r2SCAN+rVV10 predicts that a surface Ge atom (bonded to 3 Ge, and to Sn of the adsorbate; 0.8 Å below the adsorbate-free surface's top heavy atom) beside the adsorbed product of the step Sn(NMe2)4 → Sn(NMe2)3* + NMe2* on unpassivated germanium (100) in the p(2×2) tilted-dimer structure (coverage 0.78 per nm²) (remark: the product may have lower forms) has a d_min(Ge–Ge) of 2.42 Å, a longest Ge–Ge bond length of 2.51 Å and a bond length between surface Ge and adsorbate Sn of 2.66 Å.